Simulation summary

At the GGA-PBE level, Ge3Sn2SiN8 in Pm (remark: doubtful: it includes the strain energy of another functional's geometry) shows an enthalpy of formation of 0.01 eV atom⁻¹.
At the MACE-MPA-0 (machine-learned potential) level, K3LiO2 in Pn-3m shows a stiffness matrix element C11 of 69.92 GPa, a stiffness matrix element C12 of 6.70 GPa and a stiffness matrix element C44 of -156.2 GPa.